Computed values

dysprosium chromite (DyCrO3) (Pnma, #62)
functional: r2SCAN+U
mean on site force constant (Dy): 233 N/m
mean on site force constant (Cr): 380 N/m
mean on site force constant (O): 212 N/m

GaAlSb2 (P-4m2, #115)
functional: HSE06 with spin–orbit coupling
undoped conductivity over relaxation time (a, 600 K): 0.0010 ×10¹⁸ per Ω m s
undoped conductivity over relaxation time (a, 900 K): 0.031 ×10¹⁸ per Ω m s
undoped conductivity over relaxation time (c, 600 K): 0.00099 ×10¹⁸ per Ω m s
undoped conductivity over relaxation time (c, 900 K): 0.029 ×10¹⁸ per Ω m s